Calculated properties

When the Ag_Cu–S_Cu defect pair in Cu (copper) [Fm-3m] (supercell, N_sites = 108) is calculated with RPBE on rescaled r²SCAN geometries (remark: not checked against measurements; only an order of magnitude, with no vibrational entropy), the log10 of the equilibrium pairing constant (the pairs' concentration over the product of the lone atoms', all per host atom, in dilute solution at 100 °C) is 2.0 and the log10 of the equilibrium pairing constant (the pairs' concentration over the product of the lone atoms', all per host atom, in dilute solution at 400 °C) is 1.8.
We ran PBEsol on rescaled r²SCAN geometries on interstitial O paired with Ag substituting for Mo in Mo (molybdenum) [Im-3m] (supercell, N_sites = 108) (remark: not checked against measurements; the interaction reaches far, so further shells and periodic images may matter; only an order of magnitude, with no vibrational entropy) and found that its log10 of the equilibrium pairing constant (the pairs' concentration over the product of the lone atoms', all per host atom, in dilute solution at 100 °C) is 8.6 and its log10 of the equilibrium pairing constant (the pairs' concentration over the product of the lone atoms', all per host atom, in dilute solution at 400 °C) is 5.0.
When the Ru-O pair (Ru on Al's site and interstitial O) in Al [Fm-3m] (108-site supercell) is calculated with PBEsol on rescaled r²SCAN geometries (remark: not checked against measurements; may not be converged with the k-mesh; only an order of magnitude, with no vibrational entropy), the log10 of the equilibrium pairing constant (the pairs' concentration over the product of the lone atoms', all per host atom, in dilute solution at 100 °C) is 1.7 and the log10 of the equilibrium pairing constant (the pairs' concentration over the product of the lone atoms', all per host atom, in dilute solution at 400 °C) is 1.4.
When the W-O pair (W on Ru's site and interstitial O) in Ru [P63/mmc] (96-site supercell) is calculated with RPBE on rescaled r²SCAN geometries (remark: not checked against measurements; the interaction reaches far, so further shells and periodic images may matter; only an order of magnitude, with no vibrational entropy), the log10 of the equilibrium pairing constant (the pairs' concentration over the product of the lone atoms', all per host atom, in dilute solution at 100 °C) is 5.3 and the log10 of the equilibrium pairing constant (the pairs' concentration over the product of the lone atoms', all per host atom, in dilute solution at 400 °C) is 3.2.
When the substitutional As-As pair on Si sites in NiSi (nickel monosilicide) [Pnma] (isostructural with MnP, 96 atomic sites per supercell) is calculated with RPBE on rescaled r²SCAN geometries (remark: not checked against measurements; only an order of magnitude, with no vibrational entropy), the log10 of the equilibrium pairing constant (the pairs' concentration over the product of the lone atoms', all per host atom, in dilute solution at 100 °C) is 1.0 and the log10 of the equilibrium pairing constant (the pairs' concentration over the product of the lone atoms', all per host atom, in dilute solution at 400 °C) is 0.9.
We ran RPBE on rescaled r²SCAN geometries on interstitial H paired with Al substituting for Rh in Rh (metallic rhodium) [Fm-3m] (supercell, N_sites = 108) (remark: not checked against measurements; only an order of magnitude, with no vibrational entropy) and found that its log10 of the equilibrium pairing constant (the pairs' concentration over the product of the lone atoms', all per host atom, in dilute solution at 100 °C) is 1.9 and its log10 of the equilibrium pairing constant (the pairs' concentration over the product of the lone atoms', all per host atom, in dilute solution at 400 °C) is 1.7.
When interstitial O paired with Ru substituting for Cu in CuAl2 (copper dialuminide) [I4/mcm] (θ-phase supercell with 96 lattice sites) is calculated with r2SCAN (remark: not checked against measurements; may not be converged with the k-mesh; only an order of magnitude, with no vibrational entropy), the log10 of the equilibrium pairing constant (the pairs' concentration over the product of the lone atoms', all per host atom, in dilute solution at 100 °C) is 3.1 and the log10 of the equilibrium pairing constant (the pairs' concentration over the product of the lone atoms', all per host atom, in dilute solution at 400 °C) is 2.3.